Simulation summary

orthorhombic CoCuSi$_2$ (Pmn2$_1$), (010) surface, 5.2 Å film
functional: DFT (PBEsol)
surface formation energy: 2.05 J/m2

gallium(III) nitride (GaN), (10$\bar{1}$0) surface, 8.3 Å film
functional: revPBE+D3(BJ)
remark: doubtful: it includes the strain energy of another functional's geometry
surface formation energy: 2.25 J/m2